Calculated properties

Q: What does HSE06+SOC give for SrLa₂Ta₂N₆ [I4/mmm, No. 139]?
A: The 600 K conductivity-to-relaxation-time ratio (undoped) is 0.0030 ×10¹⁸ per Ω m s and the 900 K conductivity-to-relaxation-time ratio (undoped) is 0.077 ×10¹⁸ per Ω m s.

Q: What does r2SCAN+SOC give for CdAlBiTe [R3m, No. 160] (remark: The undoped crystal's own electrons and holes change the coefficient by 10 μV/K or more up to 10¹⁸ per cm³ at 300 K, up to 10¹⁹ at 600 K and up to 10¹⁹ at 900 K, and the second set's often at heavier doping and lower temperature too. Those values, of which some even have their sign reversed, hang on the gap, and on giving electrons and holes the same relaxation time. r2SCAN can close a real gap. HSE06 gives these bands a gap of 0.08 eV)?
A: The 300 K conductivity-to-relaxation-time ratio (undoped) is 0.32 ×10¹⁸ per Ω m s, the 600 K conductivity-to-relaxation-time ratio (undoped) is 0.84 ×10¹⁸ per Ω m s and the 900 K conductivity-to-relaxation-time ratio (undoped) is 1.5 ×10¹⁸ per Ω m s.

Q: What does r2SCAN+SOC give for BaAgP [P63/mmc] (remark: The undoped crystal's own electrons and holes change the coefficient by 10 μV/K or more up to 10¹⁸ per cm³ at 600 K and up to 10¹⁹ at 900 K, and the second set's often at heavier doping and lower temperature too. Those values hang on the gap, and on giving electrons and holes the same relaxation time. r2SCAN usually makes a gap too narrow. HSE06 gives these bands a gap of 0.74 eV)?
A: The relaxation-time-normalized electrical conductivity of the undoped crystal parallel to the a axis at 300 K is 0.0013 ×10¹⁸ per Ω m s, the relaxation-time-normalized electrical conductivity of the undoped crystal parallel to the a axis at 600 K is 0.20 ×10¹⁸ per Ω m s, the relaxation-time-normalized electrical conductivity of the undoped crystal parallel to the a axis at 900 K is 1.4 ×10¹⁸ per Ω m s, the conductivity-to-relaxation-time ratio (undoped, c direction, 300 K) is 0.00035 ×10¹⁸ per Ω m s, the conductivity-to-relaxation-time ratio (undoped, c direction, 600 K) is 0.045 ×10¹⁸ per Ω m s and the conductivity-to-relaxation-time ratio (undoped, c direction, 900 K) is 0.28 ×10¹⁸ per Ω m s.

Task: estimate the r2SCAN+SOC result for ordered RuSe₀.₅S₁.₅ [P2₁, No. 4] (remark: The undoped crystal's own electrons and holes change the coefficient by 10 μV/K or more up to 10¹⁸ per cm³ at 600 K and up to 10²⁰ at 900 K, and the second set's often at heavier doping and lower temperature too. Those values, of which some even have their sign reversed, hang on the gap, and on giving electrons and holes the same relaxation time. r2SCAN usually makes a gap too narrow. HSE06 gives these bands a gap of 1.45 eV).
Answer: 600 K conductivity-to-relaxation-time ratio (undoped) 0.015 ×10¹⁸ per Ω m s and 900 K conductivity-to-relaxation-time ratio (undoped) 0.26 ×10¹⁸ per Ω m s

Task: estimate the r2SCAN+SOC result for Au2P3 [C2/m] (remark: The undoped crystal's own electrons and holes change the coefficient by 10 μV/K or more up to 10²⁰ per cm³ at 300 K, up to 10²⁰ at 600 K and up to 10²⁰ at 900 K, and the second set's often at heavier doping and lower temperature too. Those values hang on the overlap, and on giving electrons and holes the same relaxation time. r2SCAN can close a real gap. HSE06 gives these bands no gap).
Answer: 300 K conductivity-to-relaxation-time ratio (undoped) 12 ×10¹⁸ per Ω m s, 600 K conductivity-to-relaxation-time ratio (undoped) 14 ×10¹⁸ per Ω m s and 900 K conductivity-to-relaxation-time ratio (undoped) 16 ×10¹⁸ per Ω m s

Q: What does r2SCAN+SOC give for C₁₆H₈Cl₂Cu₂N₄O₂ [P1̄, No. 2] (remark: The undoped crystal's own electrons and holes change the coefficient by 10 μV/K or more up to 10¹⁹ per cm³ at 300 K, up to 10²⁰ at 600 K and up to 10²¹ at 900 K, and the second set's often at heavier doping and lower temperature too. Those values hang on the gap, and on giving electrons and holes the same relaxation time. r2SCAN usually makes a gap too narrow. HSE06 gives these bands a gap of 0.80 eV; The holes are so heavy that they may hop rather than move in bands, which the calculation assumes)?
A: The 300 K conductivity-to-relaxation-time ratio (undoped) is 0.025 ×10¹⁸ per Ω m s, the 600 K conductivity-to-relaxation-time ratio (undoped) is 0.43 ×10¹⁸ per Ω m s and the 900 K conductivity-to-relaxation-time ratio (undoped) is 1.2 ×10¹⁸ per Ω m s.

Task: estimate the r2SCAN+SOC result for Y₃WB₇ [Cmcm, No. 63] (remark: The undoped crystal's own electrons and holes change the coefficient by 10 μV/K or more up to 10²¹ per cm³ at 300 K, up to 10²¹ at 600 K and up to 10²¹ at 900 K, and the second set's often at heavier doping and lower temperature too. Those values, of which some even have their sign reversed, hang on the overlap, and on giving electrons and holes the same relaxation time. r2SCAN can close a real gap. HSE06 gives these bands no gap).
Answer: 300 K conductivity-to-relaxation-time ratio (undoped) 43 ×10¹⁸ per Ω m s, 600 K conductivity-to-relaxation-time ratio (undoped) 52 ×10¹⁸ per Ω m s and 900 K conductivity-to-relaxation-time ratio (undoped) 61 ×10¹⁸ per Ω m s

Q: What does r2SCAN+SOC give for chalcopyrite ZnSnP₂?
A: The 900 K conductivity-to-relaxation-time ratio (undoped) is 0.0035 ×10¹⁸ per Ω m s.

Q: What does r2SCAN+SOC give for Ga₂Te₅ [Cc, No. 9] (remark: The undoped crystal's own electrons and holes change the coefficient by 10 μV/K or more up to 10¹⁹ per cm³ at 900 K, and the second set's often at heavier doping and lower temperature too. Those values hang on the gap, and on giving electrons and holes the same relaxation time. r2SCAN usually makes a gap too narrow. HSE06 gives these bands a gap of 1.11 eV)?
A: The largest principal value of the undoped σ/τ tensor at 600 K is 0.0056 ×10¹⁸ per Ω m s, the largest principal value of the undoped σ/τ tensor at 900 K is 0.17 ×10¹⁸ per Ω m s, the intrinsic conductivity per relaxation time σ/τ at 600 K along the second most conductive axis is 0.0015 ×10¹⁸ per Ω m s, the intrinsic conductivity per relaxation time σ/τ at 900 K along the second most conductive axis is 0.043 ×10¹⁸ per Ω m s, the undoped σ/τ along the least conducting axis at 600 K is 0.00073 ×10¹⁸ per Ω m s and the undoped σ/τ along the least conducting axis at 900 K is 0.020 ×10¹⁸ per Ω m s.

Task: estimate the HSE06+SOC result for Ag2GaAlTe4 [I-4].
Answer: 900 K conductivity-to-relaxation-time ratio (undoped) 0.00038 ×10¹⁸ per Ω m s

Task: estimate the r2SCAN+SOC result for Y2Ag2TeSe3 [Cm].
Answer: largest principal value of the undoped σ/τ tensor at 600 K 0.00011 ×10¹⁸ per Ω m s, largest principal value of the undoped σ/τ tensor at 900 K 0.0070 ×10¹⁸ per Ω m s, intrinsic conductivity per relaxation time σ/τ at 600 K along the second most conductive axis 9.4e-05 ×10¹⁸ per Ω m s, intrinsic conductivity per relaxation time σ/τ at 900 K along the second most conductive axis 0.0056 ×10¹⁸ per Ω m s, undoped σ/τ along the least conducting axis at 600 K 5.8e-05 ×10¹⁸ per Ω m s and undoped σ/τ along the least conducting axis at 900 K 0.0033 ×10¹⁸ per Ω m s

Task: estimate the r2SCAN+SOC result for BaGe₂As₂ [P4₂mc, No. 105] (remark: The undoped crystal's own electrons and holes change the coefficient by 10 μV/K or more up to 10¹⁸ per cm³ at 600 K and up to 10¹⁹ at 900 K, and the second set's often at heavier doping and lower temperature too. Those values hang on the gap, and on giving electrons and holes the same relaxation time. r2SCAN usually makes a gap too narrow. HSE06 gives these bands a gap of 0.69 eV).
Answer: relaxation-time-normalized electrical conductivity of the undoped crystal parallel to the a axis at 300 K 0.00047 ×10¹⁸ per Ω m s, relaxation-time-normalized electrical conductivity of the undoped crystal parallel to the a axis at 600 K 0.079 ×10¹⁸ per Ω m s, relaxation-time-normalized electrical conductivity of the undoped crystal parallel to the a axis at 900 K 0.55 ×10¹⁸ per Ω m s, conductivity-to-relaxation-time ratio (undoped, c direction, 300 K) 0.00034 ×10¹⁸ per Ω m s, conductivity-to-relaxation-time ratio (undoped, c direction, 600 K) 0.055 ×10¹⁸ per Ω m s and conductivity-to-relaxation-time ratio (undoped, c direction, 900 K) 0.37 ×10¹⁸ per Ω m s

Q: What does r2SCAN+SOC give for Ag₃SbSe₂S₂ [C2, No. 5] (remark: The undoped crystal's own electrons and holes change the coefficient by 10 μV/K or more up to 10¹⁸ per cm³ at 600 K and up to 10¹⁹ at 900 K, and the second set's often at heavier doping and lower temperature too. Those values, of which some even have their sign reversed, hang on the gap, and on giving electrons and holes the same relaxation time. r2SCAN usually makes a gap too narrow. HSE06 gives these bands a gap of 1.07 eV)?
A: The 300 K conductivity-to-relaxation-time ratio (undoped) is 2.3e-05 ×10¹⁸ per Ω m s, the 600 K conductivity-to-relaxation-time ratio (undoped) is 0.016 ×10¹⁸ per Ω m s and the 900 K conductivity-to-relaxation-time ratio (undoped) is 0.19 ×10¹⁸ per Ω m s.

Task: estimate the HSE06+SOC result for BaSr₂Sb₂ [P3̄m1, No. 164].
Answer: 900 K conductivity-to-relaxation-time ratio (undoped) 0.00053 ×10¹⁸ per Ω m s

Q: What does HSE06+SOC give for Ba4VN4 [P-1]?
A: The undoped σ/τ along the least conducting axis at 300 K is 0.0014 ×10¹⁸ per Ω m s, the undoped σ/τ along the least conducting axis at 600 K is 0.12 ×10¹⁸ per Ω m s and the undoped σ/τ along the least conducting axis at 900 K is 0.56 ×10¹⁸ per Ω m s.

Task: estimate the r2SCAN+SOC result for Hf2ZrNi4Bi4 [I-42m] (remark: The undoped crystal's own electrons and holes change the coefficient by 10 μV/K or more up to 10¹⁸ per cm³ at 600 K and up to 10²⁰ at 900 K, and the second set's often at heavier doping and lower temperature too. Those values, of which some even have their sign reversed, hang on the gap, and on giving electrons and holes the same relaxation time. HSE06 gives these bands a gap of 0.63 eV).
Answer: 300 K conductivity-to-relaxation-time ratio (undoped) 2.9e-05 ×10¹⁸ per Ω m s, 600 K conductivity-to-relaxation-time ratio (undoped) 0.030 ×10¹⁸ per Ω m s and 900 K conductivity-to-relaxation-time ratio (undoped) 0.40 ×10¹⁸ per Ω m s